WRu3 (P63/mmc), dilute Rh solute / r2SCAN / heat of solution of Rh -0.52 eV / heat of solution of Rh at saturation -0.03 eV / change of volume by one atom of Rh -0.1 Å³ / binding energy of Rh with a vacancy 0.04 eV
yttrium hafnium nitride YHf2N3 (P-3m1), rhodium dissolved at low concentration / r2SCAN / heat of solution of Rh 2.33 eV / heat of solution of Rh at saturation 2.88 eV / change of volume by one atom of Rh 4.7 Å³